Calculated properties

formula	symmetry	case	theory	remark	result
trigonal Fe2Ga2O5	P-3m1	-	r²SCAN+rVV10	-	mass density 5.632 g/cm³; average nearest-neighbor distance 1.932 Å; unit cell dimension a 3.117 Å; lattice parameter c 11.60 Å; d_avg (O site to first-shell neighbours) 2.023 Å
monoclinic Sr2Ag2Bi2Se3S3	Pm	-	DFT-r2SCAN	-	computed bandgap energy 1.2 eV
perovskite yttrium orthoscandate	-	-3% uniaxial strain along [001], other dimensions held	GW (G₀W₀@r²SCAN)	-	photon energy at which the absorption coefficient reaches 10 μm⁻¹ 7.233 eV; power reflection coefficient at 589 nm 10.72 %; n(589 nm) 1.973; extinction coefficient κ (λ = 589 nm) 0.000; n(193 nm) 2.387; extinction coefficient κ (λ = 193 nm) 0.000
hexagonal U2Ru3Al	P63/mmc	-	optB86b-vdW	-	computed bandgap energy 0.0 eV
orthorhombic lithium aluminum diselenide	Aem2	-	PET-MAD-S 1.6 (machine-learned potential)	-	atomic volume 23 A^3/atom
tetragonal Ni4In5	I4/mmm	-	DFT-HSE06	-	atomic volume 17 A^3/atom
CaCu5-type lanthanum pentanickel	-	-	BEEF-vdW	-	near-Fermi-level density of states (DOS, window half-width ≈ 0.2 eV) 0.982 states/eV per atom; spin polarisation near the Fermi level -42.83 %; largest on-site spin moment 0.360 μB
trigonal CoNi3Au3In3	P3m1	-	SevenNet-l3i5 (machine-learned potential)	without LO-TO splitting	top zone-centre optical mode 211 cm^-1
orthorhombic La3LuBiSb3	Amm2	+0.75% biaxial strain in the (001) plane	PET-OMAD-S (machine-learned potential)	doubtful: it relaxed to a cell whose proportions differ from the given one's by over 8%	strain energy E_s 1.001 meV atom⁻¹; avg. in-plane stress (+ = tension) 0.659 GPa
triclinic C4H4Cl2	P-1	at 6 GPa	PBEsol+D3	doubtful	m_h* (harmonic average over directions) 1.796 m₀
orthorhombic MgZn3O4	Pmc21	+1.5% shear strain between [010] and [001]	PET-MAD-S 1.6 (machine-learned potential)	-	strain energy E_s 0.311 meV atom⁻¹; τ 0.587 GPa
tetragonal Zr3ScPt4Pd8	I4/mmm	-	PET-OMat-S (machine-learned potential)	-	lowest zone-centre optic mode frequency (negative when imaginary) 87.54 cm^-1
tetragonal Sr2AgAuBi2	P-4m2	-	DFT-r2SCAN	-	atomic volume 30 A^3/atom
tetragonal zircon BiVO4	I41/amd	+2.25% uniaxial strain along [001], other dimensions held	DFT-HSE06	-	computed bandgap energy 3.9 eV
Na2H4InO4F	P4/nmm	-	SevenNet-l3i5+D3(BJ) (machine-learned potential)	-	C44 16.89 GPa; Hill-averaged Poisson ratio 0.330; polycrystalline P-wave velocity 4.121 km/s; v_t (polycrystal) 2.078 km/s; elastic Debye temperature θ_D 299.7 K
monoclinic Au2InSn	Pm	Pm order with 100% unlike pairs	DFT-PBEsol	doubtful	E − E(R3m ordering) 12.10 meV atom⁻¹
trigonal GaAl3PAs3	P3m1	-	DFT-r2SCAN	-	ΔE_f -0.6 eV atom⁻¹
orthorhombic Y2PbSi	Amm2	-	DFT-PBEsol	-	atomic volume 24 A^3/atom
tetragonal Ti4MnMoNi2	P4/mmm	-	DFT-r2SCAN	-	atomic volume 14 A^3/atom
TaNbPd6	P-6m2	-	HSEsol	-	near-Fermi-level density of states (DOS, window half-width ≈ 0.2 eV) 0.385 states/eV per atom
orthorhombic Ni2C	Pnnm	-	v2-sregTM	-	near-Fermi-level density of states (DOS, window half-width ≈ 0.2 eV) 0.241 states/eV per atom
rhombohedral Nb7Ni	R-3m	+0.5% uniaxial strain along [11-20]	DFT-r2SCAN	-	average transverse strain -0.181 %
orthorhombic Mn3Al2B2	Cmmm	spins ferromagnetic	DFT-HSE06	-	near-Fermi-level density of states (DOS, window half-width ≈ 0.4 eV) 0.227 states/eV per atom; spin polarisation near the Fermi level -20.11 %; largest on-site spin moment 3.154 μB
monoclinic Ba3Zn2Sn4	C2/m	+2% biaxial strain in the (001) plane, other dimensions held	DFT-PBEsol	-	near-Fermi-level density of states (DOS, window half-width ≈ 0.2 eV) 0.294 states/eV per atom; strain energy E_s 7.648 meV atom⁻¹; avg. in-plane stress (+ = tension) 1.863 GPa
Tl2RuCl2Br4	C2/m	-	SOGGA	-	atomic volume 26 A^3/atom
orthorhombic TaMo3Ir2Co2	Fmm2	-	PET-OMat-S (machine-learned potential)	-	ΔE_f -0.2 eV atom⁻¹
orthorhombic Ba3Fe2O5	Immm	-	CHGNet 0.3.0 (machine-learned potential)	without LO-TO splitting	top zone-centre optical mode 396 cm^-1
tetragonal FePd6Au	P4/mmm	-	optB86b-vdW	-	near-Fermi-level density of states (DOS, window half-width ≈ 0.2 eV) 0.986 states/eV per atom; spin polarisation near the Fermi level -27.59 %; largest on-site spin moment 3.217 μB
orthorhombic MoRe2B4	Immm	-	DFT-r2SCAN	-	ΔE_f -0.2 eV atom⁻¹
C12H10Cl2ZnN2O4	P-1	-	r²SCAN+D3(BJ)	-	ΔE_f -0.5 eV atom⁻¹
trigonal CsKPdSi2	P3m1	on the lattice of CsRbPdSi2	HSE12	-	computed bandgap energy 1.1 eV
tetragonal La2MnPd3P4	P-4m2	-	HISS	not the ground state	near-Fermi-level density of states (DOS, window half-width ≈ 0.2 eV) 0.199 states/eV per atom; spin polarisation near the Fermi level 11.50 %; largest on-site spin moment 4.394 μB